| Crystal | Space group | Functional | Longitudinal wave speed c$_{L}$ in a polycrystal [km/s] | Polycrystalline shear wave velocity [km/s] | Debye temperature from elastic wave velocities [K] | measured |
|---|---|---|---|---|---|---|
| A15 V3Au | Pm-3n | PET-OMAD-S (machine-learned potential) | 5.249 | 2.583 | 359.4 | - |
| rock-salt PbSe | Fm-3m | PBE | 3.224 | 1.837 | 195.6 | longitudinal speed of sound 3220 m/s, or 3.22 km/s (NaCl type), transverse speed of sound 1760 m/s (NaCl type), Debye temperature 141 K (rock-salt) |